[hybrid DFT (HSE06)] Tl2SCl4Br2 in I4/mmm: ΔHf = -0.48 eV per atom
[rev-vdW-DF2] PtVS2Te2 in P2/m, constrained to the NbPtS2Te2 lattice: net spin moment = 0.22 μB/atom
[DFT (r2SCAN)] TaTl2KSe4 in I-42m: mean atomic volume = 32.0 Å³ per atom
[DFT-PBEsol] Mo2NbGe2 in P4/mbm: mean atomic volume = 15.5 Å³ per atom
[DFT (r2SCAN)] Cs2PdO2 in Immm: electron effective mass m* = 1.25 m_e
[BEEF-vdW] Co2MoY2 in Immm: ΔHf = -0.11 eV per atom
[DFT (LDA)] C10H12As2O8S2 in P-1 (remark: doubtful: it includes the strain energy of another functional's geometry): ΔHf = -0.47 eV per atom
[hybrid DFT (HSE06)] PbGe2Cl6 in C2/m: calculated band gap = 3.81 eV
[DFT (r2SCAN)] InRu4Nb3 in R-3m, ε_biax = +1.5% in the (0001) plane: DOS near EF (about ±0.2 eV) = 1.074 states/eV per atom, strain energy per atom = 8.030 meV atom⁻¹, half-trace of the in-plane stress tensor (compression negative) = 5.119 GPa
[WC+SOC] Zn2CaAs2 in P4/nmm (remark: doubtful): DOS near EF (about ±0.2 eV) = 0.260 states/eV per atom
[PBE+U] Eu3RhB4 in Immm: ΔHf = -0.07 eV per atom
[DFT (r2SCAN)] molybdenum mononitride in P6_3/mmc, +1.5% [0001]/[11-20] shear strain: DOS near EF (about ±0.2 eV) = 0.361 states/eV per atom, strain energy per atom = 1.629 meV atom⁻¹, stress in shear = 3.483 GPa
[DFT-PBEsol] Mg2YSbO6 in R3: electron effective mass m* = 0.43 m_e
[DFT (LDA)] C7H5Br2NO2 in P-1, -1.5% uniaxial deformation along [001]: calculated minimum direct energy gap = 2.714 eV
[rVV10] C12H8AuN5O3 in C2, ε_biax = +1.5% in the (001) plane: strain energy per atom = 0.559 meV atom⁻¹, half-trace of the in-plane stress tensor (compression negative) = 0.507 GPa
[DFT-PBEsol] Al4CoGd2Si2 in I4/mmm, +4.5% [110]/[001] shear strain: net spin moment = 1.58 μB/atom